| Formula | System | Theory | Remark | ¹⁷O NMR quadrupolar coupling parameter C_Q [MHz] |
|---|---|---|---|---|
| amorphous In-Ga-Zn oxide (In:Ga:Zn = 1:2:1) | O atom (bonded to 3 Ga; 2.83 Å from the defect) at an O vacancy holding one H (charge -1; as H on metal; the missing O was bonded to 1 In and 2 Ga; nearest metals Ga at 1.7 Å, Ga at 2.1 Å, Ga at 2.5 Å, In at 3.2 Å and In at 3.4 Å) | HSE06 on r²SCAN geometries | such values missed their lab check; a learned potential made the glass; metals trap two of the electrons, and in HSE06 such forms are almost never as stable as charge +1; includes a lasting rearrangement of the glass; the sign means little, as η is near 1 | 3.19 |